Computed values

Formula; Symmetry; Case; Method; Remark; Result
reaction Cu(hfac)(cod)* → Cu(hfac)* + cod* on Al-terminated θ-CuAl2(001) precovered with 13.7 H per nm²; -; 1.83 nm² cell, cod: 1,5-cyclooctadiene, hfac: hexafluoroacetylacetonate; optB88-vdW//rev-vdW-DF2; "the same calculation in rev-vdW-DF2 missed its lab check on clean surfaces' barriers; the surface itself rearranges; the layer rearranges into a higher form than its reference, and a lower one may exist; an adsorbed state may be short-lived; it may split as it lands; the barrier may be too high, as the path starts above the reactants' lowest state; may include a further rebuilding of the surface; the path may rise further; only an estimate, as no saddle converged; further bonds break past the saddle"; ETS − EIS, with the adsorbed reactant as initial state 1.14 eV
gaseous SeH(NEt2); -; name: (diethylamido)hydridoselenium; binary-encounter-Bethe (BEB) theory on Hartree-Fock orbitals with an ωB97M-V threshold; not checked against measurements; electron energy at the peak of the ionisation cross section 71 eV
amorphous InGaZnO_x (In/Ga/Zn molar ratio 1/2/1); -; "O atom (of a hydroxyl; neighbours Ga at 1.87 Å (which has 4 O), Zn at 2.10 Å (5 O); H at 0.985 Å; 0.98 Å from the defect) at interstitial H (charge +1; as a hydroxyl; nearest metals Ga at 2.4 Å, Ga at 2.8 Å, Ga at 2.8 Å, Zn at 2.8 Å and Ga at 2.9 Å), broadened by 1 eV, energy scale aligned to the experimental peak of ZnO"; LAK with a full core hole on r2SCAN geometries; "such values missed their lab check; a learned potential made the glass; includes a lasting rearrangement of the glass"; "O K-edge absorption onset at a cross section of 0.25 Mb 533.60 eV; O K-edge absorption centroid position in the 528–548 eV window 539.55 eV; O K-edge XAS peak position (1st of 2 peaks) 537.3 eV; O K-edge absorption peak energy (2nd of 2 peaks) 543.7 eV"
bare tetragonal SrTiO3(001), SrO-ended; -; ordered monolayer of the thiol C12H26S (R-SH → RS* + H*, R = dodecyl, H* on a surface anion); optB88-vdW on rev-vdW-DF2 geometries; "this kind of calculation missed its lab check; at one density or more, protons moved, so the layer isn't quite the equation's product"; molecular surface concentration (3.3 or 4.95, whichever has the lower energy per molecule) 3.30 molecules/nm²
bare Si(001) slab with the (2×1) reconstruction; -; "band of the wag of SiH2 bonded to C and Ge (mixed with the rock of CH3 bonded to Si; Si-C stretch of CH3 bonded to Si; one mode per cell) at the reacting site after the step SiH3CH3(g) → SiH2CH3* + H* (at neighbouring atoms of two dimers in one row (bare Si and bare Ge)), lateral cell size 2.4 nm²"; r2SCAN+rVV10; "not checked against measurements; the product may have lower forms"; IR intensity per cell with the field normal to the surface 4.6 km/mol
Cl_O-doped cubic SrTiO₃ (Pm-3m) at 4.17% O-site occupancy (2.1×10^21 cm^-3); -; neutral dopants on a regular lattice, r2SCAN cell of the dopant-free crystal, SOC off; r2SCAN; "not checked against measurements; forms that distort the whole host were lower; the Fermi level is uncertain"; EF − EC 0.199 eV
NbC; Fm-3m; sodium diffusion via vacancies, on the Nb sublattice, in a pair with one Nb vacancy; RPBE on r2SCAN geometries; "not checked against measurements; the ideal crystal is unstable in this method"; solute–vacancy binding enthalpy at 0 K (positive when the pair is bound) -0.13 eV
HfZrO₄; Pc; tungsten on the hafnium site adjacent to nitrogen on the oxygen site, polar orthorhombic phase, alternating Hf/Zr (001) layers, charge state +3, O site coordinated by 2 Hf (2.04–2.13 Å) and 1 Zr (2.17 Å); r2SCAN; such values missed their lab check; "initial-state O 1s BE shift vs. pristine bulk (one atom at 3.1 Å from the defect center, lower-valued of 2 distinct environments there) 0.31 eV; O 1s BE(defective) − BE(pristine), initial state only, single atom, higher-valued of 2 kinds of site at 3.1 Å from the defect centre 0.55 eV; initial-state chemical shift of the oxygen 1s binding energy for one atom 3.5 Å from the centre of the defect, referenced to the perfect lattice 0.47 eV; initial-state chemical shift of the oxygen 1s binding energy for one atom 3.7 Å from the centre of the defect, referenced to the perfect lattice 0.44 eV; initial-state chemical shift of the oxygen 1s binding energy for one atom 3.8 Å from the centre of the defect, referenced to the perfect lattice 0.59 eV"
interstitial H in amorphous In-Hf-Zn oxide (In:Hf:Zn = 3:1:2); -; mean over samples; r2SCAN + transition-state theory; "a learned potential made the glass; the activation energy is too high, to judge by measurements on In-Ga-Zn oxides"; Ea(D) of the defect (q = +1, 100–400 °C) 1.25 eV
InAlP₂; P-4m2; rhenium on the indium site; DD-RSH-CAM; -; lower end of the stable charge-state range -1 e
In-Ga-O in the amorphous phase (In:Ga at. ratio 1:5); -; "Ga atom (bonded to 5 O; 2.41 Å from the defect) at an O vacancy (charge 0; the missing O was bonded to 4 Ga; nearest metals Ga at 1.5 Å, Ga at 2.0 Å, Ga at 2.3 Å, Ga at 2.4 Å and Ga at 3.3 Å)"; r2SCAN; "not checked against measurements; a learned potential made the glass; with the core hole its sign may differ"; "Ga 1s binding energy shift in the initial-state approximation, relative to the Ga mean in the pristine film -0.04 eV; ΔEB(Ga 1s, initial state) with respect to the same site in the defect-free cell -0.09 eV"
amorphous Si₃N₄ substrate covered with NH₂ at 4.3 per nm² and NH at 4.3 per nm²; -; "etch step (*N)SiF3 + HF(g) → *NH + SiF4(g) (HF breaking the last Si-N back bond; once the site has reacted with 2 HF; the site also has a dative bond to *NH2), Si site, nearest neighbors before the step: F 1.61 Å, F 1.61 Å, F 1.63 Å, N 1.73 Å, N 2.15 Å, bond broken: 1.73 Å, cell area: 1.16 nm²"; r2SCAN+rVV10; "its edge-sharing tetrahedra may be unusually reactive; one patch of a glass that a learned potential made; one site of one small amorphous model; the surface is metastable, as it has a lower form"; zero-point correction ΔE_ZPE to the energy of reaction from isolated reactants to isolated products 0.06 eV